layer of atomically adsorbed O on the RuAl(110) face terminated by both Al and Ru, θ_O = 5.3 atoms/nm²
functional: RPBE on rescaled rev-vdW-DF2 geometries
remark: the same calculation in rev-vdW-DF2 missed its lab check on pure metals
average adsorption energy per O atom relative to H2O(g) − H2(g), negative if exothermic: -0.40 eV